## Rh<sub>3</sub>Pd (100) (I4/mmm), 3.8 Å film
DFT (r2SCAN) results
surface energy σ: 2.31 J/m²

## TiNb2Ru3 (P-3m1), (10-10) surface, 11.4 Å film
DFT (PBEsol) results
surface energy σ: 2.53 J/m²

## SrGeSe<sub>3</sub> (001) (C2/m), 14.1 Å film
DFT (r2SCAN) results
surface energy σ: 0.19 J/m²

## K<sub>2</sub>HgSeTe (100) (P2<sub>1</sub>/m), 15.9 Å film
DFT (PBEsol) results
surface energy σ: 0.10 J/m²

## K<sub>2</sub>HOBr (100) (P2<sub>1</sub>/m), 12.6 Å film
DFT (r2SCAN) results
surface energy σ: 0.22 J/m²

## In3AlSb4 (P3m1), (11-20) surface, 6.8 Å film
PET-OMAD-S (machine-learned potential) results
surface energy σ: 0.42 J/m²

## NbRu<sub>6</sub>Al<sub>5</sub> (001) (Immm), 12.7 Å film
SG4 results
remark: doubtful: it includes the strain energy of another functional's geometry
surface energy σ: 2.62 J/m²

## ZrNi<sub>3</sub>Ge<sub>2</sub> (10-10) (P6<sub>3</sub>/mmc), 10.3 Å film
MS-PBEl results
remark: doubtful: it includes the strain energy of another functional's geometry
surface energy σ: 2.00 J/m²

## Ba<sub>6</sub>PtS<sub>5</sub> (010) (C2/m), 20.1 Å film
hybrid DFT (HSE06) results
surface energy σ: 0.69 J/m²

## ScBiO3 (P21/c), (001) surface, 7.5 Å film
r2SCAN+rVV10 results
surface energy σ: 0.67 J/m²

## Cr<sub>2</sub>Pt<sub>6</sub>B (111) (Fm-3m), 4.6 Å film
DFT (PBEsol) results
surface energy σ: 1.80 J/m²

## Ag2TeI4 (I4/m), (101) surface, 11.0 Å film
DFT (r2SCAN) results
surface energy σ: 0.09 J/m²

## La2Pt2SbP (P3m1), (11-20) surface, 8.8 Å film
DFT (r2SCAN) results
surface energy σ: 1.02 J/m²

## MgZnSSe (P63mc), (10-10) surface, 3.5 Å film
hybrid DFT (HSE06) results
surface energy σ: 0.35 J/m²

## SrAu<sub>6</sub>Ge (11-20) (R-3m), 10.3 Å film
DFT (PBEsol) results
surface energy σ: 0.92 J/m²

## La<sub>2</sub>SnSe<sub>5</sub> (100) (Pbam), 4.0 Å film
hybrid DFT (HSE06) results
remark: doubtful: it includes the strain energy of another functional's geometry
surface energy σ: 0.39 J/m²